crystal & space group & system & theory & remark & result \\
\hline
wurtzite AlN & P6_3mc, No. 186 & aluminum–nitrogen divacancy, net spin 1 μB at charge -1 and 0 μB at charge -2 & HSE & - & transition level ε(1−/2−) measured from the VBM 2.54 eV; transition level ε(1−/2−) measured down from the CBM 3.06 eV \\
α-quartz SiO2 & P3_221, No. 154 & germanium-for-silicon substitution complexed with copper at an interstitial site, charge +2, spin 1/2, about C1 symmetry & PBEsol on HSE06 geometries & - & total spin-up minus spin-down population of the Cu atoms 0.60 electrons; total spin-up minus spin-down population of the Ge atoms 0.00 electrons; total spin-up minus spin-down population of the O atoms 0.39 electrons; total spin-up minus spin-down population of the Si atoms 0.00 electrons \\
Si vacancy (V_Si) near the interface of SiO2 with the polar basal faces of 4H-SiC & - & 0.7 Å into the 4H-SiC from interface 1, the Si face, (0001), of 4H-SiC against SiO2 & r²SCAN & one site in one model; a metastable level in HSE06; includes a wider rearrangement of the stack; its rebonding leaves an atom further out short of a bond; a broken-symmetry spin state; the same calculation in HSE06 missed its lab check & ε(-1/-2) − E_VBM, 4H-SiC 1.67 eV \\
HfZrO4 & Pc & Al on Hf's site next to Si on Hf's site, polar orthorhombic phase, Hf and Zr in alternate (001) planes, charge 0, spin 1/2, about C1 symmetry, nucleus: Zr with 7 O at 2.02 to 2.37 Å, 2.15 Å from the atom with the most spin & PBEsol on HSE06 geometries & a lower, rearranged state exists; the isotropic part is numerically unsure by about 3 MHz; the isotropic part lacks core polarization & a_iso(⁹¹Zr) 4.90 MHz \\
cubic Sc2O3 & Ia-3, No. 206 & magnesium-for-scandium substitution complexed with a missing scandium atom, in its lowest form at each charge & HSE & the spin is unsure; not checked against measurements & algebraically smallest eigenvalue of P_ij, the elastic dipole tensor, in the 0 charge state (positive if the crystal expands) -4.9 eV; intermediate eigenvalue of the elastic dipole tensor in charge state 0 (positive for lattice expansion) 5.3 eV; P_1 in the 0 charge state (elastic dipole principal values ordered P_1 ≥ P_2 ≥ P_3, positive for dilatation of the crystal) 8.2 eV \\
bare anatase TiO2(101) & - & S atom (bonded to H and C, and to Ti of the surface; donating an H bond to O) of intact adsorbed BuSH, coverage 0.86 per nm² & r2SCAN+rVV10 & - & interatomic distance between bonded S and H atoms 1.35 Å; interatomic distance between bonded S and C atoms 1.83 Å; sulfur–titanium bond distance to the surface 2.71 Å; H···acceptor distance of the hydrogen bond donated to O 2.24 Å; z − z(top heavy atom of the adsorbate-free surface) 1.8 Å \\
cubic W & Pm-3n, No. 223 & vacancy-mediated antimony diffusion, on W's site, paired with a vacancy of W & PBEsol on r2SCAN geometries & not checked against measurements & barrier to long-range 3D migration 3.48 eV; energy of the highest solute–vacancy exchange transition state above the lowest-energy solute–vacancy pair 1.35 eV; vacancy–solute binding energy, positive for attraction 1.14 eV \\
zinc-blende GaP & - & nitrogen-for-phosphorus substitution complexed with hydrogen at an interstitial site, charge 0, C3v symmetry, local vibrational mode: the 3rd highest of 4, 2-fold degenerate & RPBE at r2SCAN's lattice & - & harmonic mode frequency ω (64-site supercell, Brillouin zone sampled at one point) 471 1/cm \\
cubic Cu & Fm-3m, No. 225 & substitutional Ta-S pair (both on Cu sites), 108-site supercell, 2.46 Å apart, on lattice sites 2.53 Å apart, sharing 4 host neighbours & r²SCAN & this method missed its lab check on indium's pairs in Cu and Ag; the interaction reaches far, so further shells and periodic images may matter & E_bind (> 0 attractive, < 0 repulsive) 0.286 eV \\
ZrB2 & P6/mmm & C trapped at a vacancy of B, C next to 3 B, including the vacancy's formation, C taken from diamond, removed B referred to the pure element & r²SCAN & not checked against measurements & energy of solution ΔE_sol (ZPE not included) 1.79 eV \\
orthorhombic MgZnO2 & Pmc2_1, No. 26 & lead-for-zinc substitution, an ordered alloy & DD-RSH-CAM & - & ZPL of the conduction-band-to-defect transition (initial charge state +2) 2.91 eV; Franck–Condon shift for electron capture at charge +2 1.11 eV; average phonon energy for electron capture in charge state +2 71 meV; lower bound on the Huang–Rhys factor S for electron capture in charge state +2 15.6; classical barrier for electron capture by multiphonon emission at a center of charge +2 0.73 eV; emission peak energy for radiative electron capture in charge state +2 1.80 eV \\
slab model of the tetragonal HfO2 (110) surface (P42/nmc, free-standing, 6 cation layers) & - & indexed on a 3.6 × 3.6 × 5.2 Å cell, with 1 NH3 taken up on each face per 26 Å² cell & HSE06 on r2SCAN+rVV10 geometries & not checked against measurements; it may have no barrier to the lower form; only metastable & E_surf (mean of both faces, relative to the crystal and free NH3 at 0 K) 1.21 J/m²; E_rel w.r.t. monoclinic P21/c bulk and NH3(g) at 0 K 481.6 meV per cation \\
monoclinic ZrO2 & P2_1/c, No. 14 & aluminum-for-zirconium substitution complexed with a scandium-for-zirconium substitution, charge -1, spin 1/2, about C1 symmetry & HSE & this charge is never the stable one & total spin-up minus spin-down population of the Al atoms -0.01 electrons; total spin-up minus spin-down population of the O atoms 1.03 electrons; total spin-up minus spin-down population of the Sc atoms -0.01 electrons; total spin-up minus spin-down population of the Zr atoms -0.01 electrons \\
the aqueous cleavage of the Ge-Ge bond of GeH2(GeH3)-GeH3 (a cluster model of germanium) by water & - & no further explicit waters, etchant at 1 mol/L, direct path with no adduct & LC-ωPBE-D3(BJ)/SMD//B3LYP-D4 & this method missed its lab check & free energy of the pre-reaction complex with respect to the isolated reactants at 25 °C 10.9 kJ mol⁻¹; TS ΔG relative to infinitely separated reactants, Ge-O bond formation, Ge-Ge bond cleavage and H transfer, 25 °C 218.2 kJ mol⁻¹; ΔG_PC relative to isolated reactants (T = 25 °C) 34.0 kJ mol⁻¹ \\
bare θ-TaN(0001), Ta-terminated & - & etch step O2(g) → 2 O (each on 3 Ta) (O2 breaking its O-O bond), 0.89 nm² cell & RPBE//r2SCAN+rVV10 & not checked against measurements; its electronic state is in doubt; the surface is metastable, as it has a lower form & product energy with respect to the separated reactants -9.92 eV \\
fluorinated α-phase Al2O3(0001) with 15.3 F per square nanometre & - & reaction Al(OiPr)* + F* + iPrOH(g) → Al(OiPr)2* + HF(g) at a top Al atom (originally bonded to 3 O and 3 F), 1.37 nm² cell & rev-vdW-DF2//r2SCAN+rVV10 & not checked against measurements; a state may be metastable & ligand uptake energy (negative = exothermic) 0.95 eV \\